At the ωB97X-D3(BJ) level, the transition state of the gas-phase abstraction W((CH3)3CN)2(N(CH3)2)2 + OH → W(CH3C(CH2)(CH3)N)((CH3)3CN)(N(CH3)2)2 + H2O (doublet path) shows a C-H distance (breaking bond) of 1.23 Å, a C-H Mayer bond order (breaking bond) of 0.67, a O-H distance (forming bond) of 1.31 Å and a O-H Mayer bond order (forming bond) of 0.41.